Calculated properties

Crystal & Symmetry & Theory & Remark & Maximum zone-center phonon frequency (no LO-TO splitting) [cm-1] \\
\hline
Al2AuAgO4 & P-6m2, No. 187 & PBEsol & without LO-TO splitting & 777 \\
Al5Ru6W & Cmmm, No. 65 & MACE-MPA-0 (machine-learned potential) & without LO-TO splitting & 321 \\
ZnZr4Hf & P4/mmm, No. 123 & PBEsol & without LO-TO splitting & 187 \\
Al2CuNi & R3m, No. 160 & MACE-MPA-0 (machine-learned potential) & without LO-TO splitting & 343 \\